Simulation summary

Calculations on a perovskite cell of 8 CaTiO$_{3}$ units with co-substitution of 1 Ca by La and 1 Ti by Sc (disorder modeled by one quasirandom supercell at zero stress) with DFT (PBEsol) (remark: not checked against measurements; the perovskite cell's tilts and polarity may come from its cation order) yield an energy measured from the phase-separated perovskites 0.875 CaTiO$_{3}$ + 0.125 LaScO$_{3}$ of 23.7 meV per formula unit.